Relaxed structures from a DFT study of the aqueous oxidation of the Si-Ge bond of Si(GeH3)2(OH)-GeH3 (a cluster model of SiGe) by peracetic acid with HF; 3 further explicit waters, its parts already together, multistep oxidation

They can include metastable forms and fragments. Learned potentials proposed many of the starting structures.

The reactants' complex (2 C, 1 F, 3 Ge, 21 H, 7 O and 1 Si atoms, singlet), relaxed in B3LYP-D4 in a continuum of water:
35
pbc="F F F"
O 0.362 -0.113 -1.239
Si 0.898 1.391 -0.724
Ge 3.164 1.7 -1.442
Ge -0.539 3.029 -1.712
Ge 0.808 1.608 1.663
O -2.05 -1.081 -0.983
O -2.666 0.035 -0.337
C -2.811 -0.136 0.995
C -3.562 1.017 1.586
O -2.405 -1.11 1.596
F -0.207 -3.911 -1.164
O -0.638 -3.165 1.06
O 1.935 -2.247 -1.221
O 1.849 -2.239 1.558
H 1.005 -0.876 -1.254
H 3.694 3.069 -0.965
H 3.279 1.645 -2.98
H 4.076 0.601 -0.855
H -1.975 2.943 -1.154
H -0.603 2.851 -3.244
H 0.008 4.439 -1.41
H 1.788 0.64 2.367
H 1.225 3.042 2.057
H -0.601 1.348 2.23
H 1.869 -1.323 1.878
H -3.24 1.158 2.626
H -4.635 0.764 1.576
H -3.412 1.934 1.003
H -1.11 -0.732 -1.11
H 0.237 -2.785 1.347
H -1.283 -2.421 1.102
H 1.276 -2.961 -1.372
H 2.63 -2.36 -1.887
H 2.073 -2.179 0.602
H -0.44 -3.577 -0.192

The products' complex (2 C, 1 F, 3 Ge, 21 H, 7 O and 1 Si atoms, singlet), relaxed in B3LYP-D4 in a continuum of water:
35
pbc="F F F"
O 1.552 0.101 0.576
Si 0.434 -0.788 1.435
Ge 1.601 -2.765 2.101
Ge -0.385 0.513 3.28
Ge -2.59 -0.89 0.3
O -0.79 -1.227 0.419
O 0.437 2.422 -0.255
C -0.754 2.586 -0.535
C -1.659 3.502 0.234
O -1.347 1.957 -1.525
F 2.84 0.669 -3.16
O 0.222 -2.089 -1.988
O 0.04 0.443 -3.083
O 2.747 -1.108 -1.546
H 1.228 0.958 0.205
H 2.046 -3.578 0.866
H 0.684 -3.662 2.958
H 2.855 -2.43 2.936
H -0.845 1.921 2.851
H -1.572 -0.19 3.973
H 0.741 0.676 4.324
H -2.867 -0.879 -1.205
H -3.276 -2.053 1.029
H -2.823 0.461 0.984
H -0.162 -2.911 -2.327
H -1.087 4.096 0.955
H -2.212 4.156 -0.456
H -2.399 2.885 0.77
H -0.207 -1.915 -1.117
H 2.836 -0.102 -2.467
H 0.049 -0.491 -2.767
H 0.985 0.676 -3.178
H -0.718 1.356 -2.067
H 1.954 -1.636 -1.806
H 2.442 -0.662 -0.716

An intermediate (2 C, 1 F, 3 Ge, 21 H, 7 O and 1 Si atoms, singlet), relaxed in B3LYP-D4 in a continuum of water:
35
pbc="F F F"
O 1.415 -1.043 0.337
Si -0.157 -1.122 1.041
Ge 0.489 -3.082 2.507
Ge -0.606 0.333 2.903
Ge -2.019 -2.378 0.116
O -0.71 0.115 -0.239
O 0.112 1.331 -0.278
C -0.59 2.462 -0.421
C -2.077 2.396 -0.504
O 0.08 3.487 -0.485
F 1.418 0.035 -3.581
O -0.79 -0.393 -2.843
O 2.708 0.346 -1.377
O 2.774 2.814 -0.74
H 2.085 -1.593 0.77
H 1.914 -3.003 3.145
H 0.477 -4.483 1.817
H -0.458 -3.269 3.73
H -1 1.787 2.55
H -1.765 -0.251 3.748
H 0.613 0.418 3.856
H -1.484 -3.447 -0.871
H -2.697 -3.153 1.272
H -3.134 -1.603 -0.629
H -0.798 -0.246 -1.851
H -2.48 1.896 0.387
H -2.477 3.413 -0.592
H -2.371 1.794 -1.377
H -1.034 -1.324 -2.977
H 0.412 -0.179 -3.264
H 2.723 1.352 -1.13
H 2.241 0.247 -2.261
H 2.147 -0.165 -0.682
H 1.848 3.145 -0.653
H 3.189 3.362 -1.425
